Crystal	Space group	System	Theory	Remark	Calculated band gap [eV]	expt.
ordered V2In0.5Ga0.5C	P-6m2	-	r2SCAN+D3(BJ)-ATM	-	0.0	-
KNaAsH	P3m1	-	DSH	-	2.1	-
ordered In0.25Al0.75	C2/m	-	PBEsol	-	0.0	-
La2InTe	Cmcm	-	HSE06	-	0.0	-
Mo5W	P4/mmm	-	HISS	-	0.0	-
ordered Sn0.5Ge0.5O2	Cmmm	+1.5% biaxial strain in the (001) plane	HSE06	-	2.8	-
ordered Ga0.5Al0.5As0.25Sb0.75	Cm	-	DD-r2SCANH	-	1.1	-
ZrVWSi6	Fmm2	-	HSE12s	-	0.0	-
MgHgTe2	P-4m2	-	r2SCAN+D4	-	1.0	-
TiPtAl	P63/mmc	-	HISS	-	0.0	-
NiAs-type CrTe	-	-	HSE06	-	0.0	band gap = 0 eV (B8_1 (NiAs type), metallic, no gap)
rhombohedral β-CuCNS	-	-	TASK	-	2.7	optical gap = 3.6 eV (β, p-type, absorption edge at 345 nm, diffuse reflectance)
Sn2ZrF8	C2/m	-	DD-r2SCANH+SOC	-	6.6	-
TaPt2SSe5	P3m1	+0.8% biaxial strain in the (0001) plane	HSE12+SOC	-	0.0	-
TiAlCu2	P4/nmm	on the lattice of TiNiCu2	HSE06	-	0.0	-
zinc-blende GaN	F-43m	+4.5% shear strain between [110] and [001]	GLLB-SC	-	2.8	unstrained GaN (zinc blende, F-43m): band gap = 3.28 eV (direct)
BC8 Si	-	+2.4% uniaxial strain along [111], other dimensions held	HSEsol	-	0.0	unstrained Si (BC8, Ia-3): band gap = 0.03 eV (direct)
TiTa2Nb5	I4/mmm	on the lattice of TiTa2W5	r2SCAN+SOC	-	0.0	-
ordered Sc0.25Ga0.5Al0.25N	Pmm2	+1% uniaxial strain along [100]	HSE12s	-	3.9	-
AuGeSiP3	Cm	-	r2SCAN	-	0.0	-
ordered Hf0.5Ti0.5S2	Pmn21	-	HSE06	-	1.1	-
wurtzite MgTe	P63mc	-	AM05	-	2.4	band gap = 3.49 eV (β, wurtzite, direct)
IrCu	R-3m	-	PBEsol	-	0.0	-
Li2InBr3	P-4m2	at 4 GPa	HSE06	-	3.5	-
Cs2PbCl2At2	I4/mmm	+2% uniaxial strain along [110]	HSE06	-	3.0	-
RbNiBiF6	P3	-	PBEsol0	-	6.4	-
orthorhombic MgSiN2	Pna21	+2.4% uniaxial strain along [100], other dimensions held	vdW-DF-cx	-	4.0	unstrained MgSiN2 (Pna21): band gap = 5.6 eV (X-ray emission and absorption)
MnRh	Pm-3m	+1.6% biaxial strain in the (110) plane	HSE06	-	0.0	-
Gd2S3-type Sc2O3	-	-	r2SCAN+D3(BJ)-ATM	-	2.9	Sc2O3 (Ia-3): band gap = 6.0 eV (approximate)
NaO8	F222	-	HSE06	doubtful: it relaxed to a cell whose proportions differ from the given one's by over 8%	0.0	-
CaZrHf2O7	C2	+2% biaxial strain in the (001) plane, other dimensions held	vdW-DF-C09	-	4.4	-
CsKMnF2Cl4	I-4m2	-	DD-r2SCANH	-	3.3	-